{"compound": "hexagonal OsRb2O3", "space_group": "P63/m, no. 176", "method": "r2SCAN+rVV10", "cohesive energy including spin-orbit coupling [eV per atom]": 4.49}
{"compound": "Ac2MgFeO6", "space_group": "C2/m", "method": "r2SCAN+U", "avg. Bader vol. (Mg) [Å^3]": 4.3, "avg. Bader vol. (Fe) [Å^3]": 6.6, "avg. Bader vol. (Ac) [Å^3]": 19.9, "avg. Bader vol. (O) [Å^3]": 12.3}
{"compound": "rhombohedral LiNaRbSb", "space_group": "R3m, no. 160", "method": "r2SCAN+rVV10", "theoretical lowest direct energy gap with spin–orbit effects [eV]": 0.32}
{"compound": "tetragonal Mo2VO6", "space_group": "P42/mnm, no. 136", "method": "r2SCAN+U", "3d orbital population per V atom (occupied states)": 2.9, "occupied V 3d band centre relative to E_F [eV]": -3.40, "4d orbital population per Mo atom (occupied states)": 3.7, "occupied Mo 4d band centre relative to E_F [eV]": -4.10, "2p orbital population per O atom (occupied states)": 4.9, "occupied O 2p band centre relative to E_F [eV]": -4.45}
{"compound": "tetragonal LiRbS", "space_group": "P4/nmm, no. 129", "method": "GW (G0W0 from r2SCAN)", "theoretical minimum direct band gap [eV]": 4.89, "quasiparticle renormalization factor Z at the VBM": 0.78, "quasiparticle residue at the bottom of the conduction band": 0.84, "bandgap calculated with spin–orbit coupling (SOC) [eV]": 4.80, "theoretical lowest direct energy gap with spin–orbit effects [eV]": 4.86}
{"compound": "Rb3Sr2NpO6", "space_group": "C2/m", "method": "r2SCAN shifted to the HSE06 gap", "n_∞": 1.79, "high-frequency dielectric constant ε_∞": 3.22, "n(589 nm)": 1.82, "birefringence in the long-wavelength limit": 0.042, "optical anisotropy Δn (589 nm)": 0.047, "Abbe number (ν_d)": 36}
{"compound": "monoclinic C16H14CdN4O2Se2", "space_group": "P21/c, no. 14", "method": "r2SCAN+rVV10", "G-modulus [GPa]": 5.1, "Young's modulus E [GPa]": 13.2, "lateral contraction ratio ν": 0.31, "mass per unit volume [g/cm³]": 2.08, "bulk modulus B [GPa]": 10.1, "universal anisotropy index A^U": 5.5}
{"compound": "BaMg2MnTe4", "space_group": "Cmcm", "method": "r2SCAN+rVV10", "5p orbital population per Ba atom (occupied states)": 6.0, "band center ε_5p − E_VBM of occupied Ba states [eV]": -13.27, "3d orbital population per Mn atom (occupied states)": 5.5, "band center ε_3d − E_VBM of occupied Mn states [eV]": -3.05, "5s orbital population per Te atom (occupied states)": 1.9, "band center ε_5s − E_VBM of occupied Te states [eV]": -10.52}
{"compound": "tetragonal Ga8CoMg2", "space_group": "P4/mmm, no. 123", "method": "DFT-r2SCAN", "volume per atom [Å³/atom]": 16.6}
{"compound": "orthorhombic CaSr2Se3", "space_group": "Immm, no. 71", "method": "DFT-HSE06", "theoretical band-gap energy [eV]": 3.02}
{"compound": "Sr4Au3Ge", "space_group": "Pmm2", "method": "DFT-r2SCAN", "R at λ = 450 nm [%]": 36, "R at λ = 550 nm [%]": 40, "R at λ = 633 nm [%]": 47, "R at λ = 650 nm [%]": 48}
{"compound": "tetragonal Ni9TaGe2", "space_group": "P4/mmm, no. 123", "method": "DFT-r2SCAN", "optical dielectric constant (real part, 633 nm)": -7.5, "imaginary part of the dielectric constant at a wavelength of 633 nm": 26}